{"formula": "ordered PdIn₀.₅Al₀.₅ (110) surface", "sg": "P4/mmm", "case": "4.3 Å film", "xc": "PBEsol", "remark": "doubtful", "work function Φ [eV]": 4.66}
{"formula": "Na₂Li₂NpO₅", "sg": "Cm", "case": "platinum dopant on a sodium site (PtNa) (site 1 of 2), 1 in 8", "xc": "PBEsol", "calculated largest energy gap near the Fermi level [eV]": 0.901, "calculated occupied-unoccupied gap [eV]": 0.000}
{"formula": "Pt₂InS₃", "sg": "P3̄m1", "xc": "SevenNet-l3i5 (machine-learned potential)", "GH [GPa]": 17.48, "VRH-averaged elastic modulus E [GPa]": 46.29, "C11 [GPa]": 103.1, "C12 [GPa]": 52.04, "C13 [GPa]": 27.90, "C33 [GPa]": 38.37}
{"formula": "ordered InP₀.₇₅Sb₀.₂₅", "sg": "R3m", "xc": "PBEsol", "remark": "without LO-TO splitting", "highest Γ-point phonon frequency [cm-1]": 315}
{"formula": "Mg₂Zn₄Se₃Te₃", "sg": "Cm", "case": "antimony dopant on a tellurium site (SbTe) (next to 4 Zn), 1 in 9", "xc": "LDA", "remark": "doubtful: it includes the strain energy of another functional's geometry", "substitutional energy [eV]": 1.47}
{"formula": "cubic Laves phase YCo₂", "sg": "Fd3̄m", "case": "lutetium dopant on an yttrium site (LuY), 1 in 8", "xc": "SOGGA11", "substitutional energy [eV]": -0.18}
{"formula": "Nb₄Al₂CN", "sg": "P3̄m1", "case": "antimony dopant on a niobium site (SbNb) (next to 3 C), 25% Sb", "xc": "WC", "electronic density of states near the Fermi level (within about 0.4 eV) [states/eV per atom]": 0.499}
{"formula": "ordered Hg₀.₁₂₅Zn₀.₈₇₅S₀.₅Te₀.₅", "sg": "P3m1", "case": "neutral zinc vacancy (VZn) (site 4 of 7), 48-atom cell, from the pure elements", "xc": "r2SCAN", "E_f [eV]": 1.84}